DFT results

| Compound | Symmetry | System | Theory | Remark | Result |
|---|---|---|---|---|---|
| trigonal WSSe | No. 156 | P3m1 order with 33% unlike pairs | HSE06+D3 | - | energy relative to the P3m1 order with 13% unlike pairs -0.493 meV/atom |
| monoclinic C₁₂H₈AuN₅O₃ | No. 5 | -1.5% biaxial strain in the (001) plane | rVV10 | - | electron effective mass 2.06 electron masses |
| monoclinic Cu₃RuF₇ | No. 8 | - | DFT (PBEsol) | - | lowest optical phonon at the zone centre (negative if imaginary) 29.59 cm⁻¹ |
| orthorhombic HfSc₂PdCu₂Zn₃ | No. 38 | -1.5% biaxial strain in the (001) plane | r2SCAN meta-GGA | - | longest distance from Sc to its first shell of neighbours 3.350 Å; strain normal to the (001) plane 1.600 % |
| rhombohedral CdLa₂MnO₆ | No. 148 | - | optPBE-vdW | - | largest spin moment on one atom 2.719 μB |
| cubic MoMnFeZn | No. 216 | - | PBEsol+DMFT | - | largest lasting moment of a d shell in the paramagnet 0.992 μB; largest instantaneous moment of a d shell 2.179 μB; mass enhancement of the quasiparticles 1.807 |
| tetragonal ordered Ba₂.₅Sr₁.₅CaZn | No. 107 | I4mm order with 53% unlike pairs | PET-OMat-S (machine-learned potential) | - | elastic Debye temperature 134.6 K |
| Pt4MgGa5 | Cm | +2% uniaxial strain along [001] | r2SCAN+rVV10 | - | density of states within about 0.2 eV of the Fermi level 0.245 states/eV per atom |
| monoclinic SnPt₂SeS₂ | No. 12 | - | r2SCAN-L | - | density of states within about 0.4 eV of the Fermi level 0.203 states/eV per atom |
| trigonal ordered Sc₀.₁₂₅Al₀.₇₅Ga₀.₁₂₅N | No. 156 | - | DFT (PBEsol) | - | calculated smallest direct gap 3.025 eV |
| LaCrH6 | R-3m | - | r2SCANh | - | calculated band gap 2.40 eV |
| orthorhombic TaRh₃Co₃Al | No. 38 | - | TPSS | doubtful: it includes the strain energy of another functional's geometry | formation energy -0.28 eV per atom |